DFT results

compound; system; functional; remark; mean initial-state O 1s core-level shift (CLS) in binding energy vs. the same atoms without the defect [eV]
amorphous multicomponent oxide with In, Ga and Zn cations in a mole ratio of 5:1:3; "13 O atoms (those within 4 Å of the defect) at an O vacancy holding one H (charge -1; as H on metal; the missing O was bonded to 3 In and 1 Zn; nearest metals In at 2.0 Å, In at 2.0 Å, Zn at 2.3 Å, In at 2.5 Å and In at 3.7 Å)"; r2SCAN meta-GGA; "not checked against measurements; a learned potential made the glass; it may ionize in a larger cell; metals trap two of the electrons, and in HSE06 such forms are almost never as stable as charge +1; without the cell's charged background, about 0.2 eV higher per unit of positive charge"; -0.09
amorphous multicomponent oxide with In, Ga and Zn cations in a mole ratio of 1:1:2; "9 O atoms (those within 4 Å of the defect) at interstitial H (charge -1; as H on metal; nearest metals Zn at 1.6 Å, Ga at 1.7 Å, Ga at 3.5 Å, In at 3.5 Å and In at 3.6 Å)"; r2SCAN meta-GGA; "not checked against measurements; a learned potential made the glass; usually not the lowest form at this charge; without the cell's charged background, about 0.2 eV higher per unit of positive charge"; -0.36